Task: estimate the LDA result for Zn3Se2Te (10-10) (space group P6_3mc, hexagonal) (3.5 Å slab).
Answer: ionisation energy 5.49 eV

Task: estimate the PBEsol result for SnZnAsSb (010) (space group Cc, monoclinic) (12.9 Å slab).
Answer: ionisation energy 4.65 eV